DFT results

crystal	space group	system	theory	quadrupole coupling eQVzz/h of ²⁷Al [MHz]	field-gradient asymmetry η	net spin on the atom (in its Voronoi cell) [electrons]	net d spin on the atom (in its PAW sphere) [electrons]
wurtzite AlN	P63mc, hexagonal	Pd substitutional on Al, charge 0, spin 3/2, about C3v symmetry, nucleus: Al with 4 N at 1.86 to 1.90 Å, 3.14 Å from the atom with the most spin, mean of 6 alike	HSE06	-2.19	0.48	0.009	0.004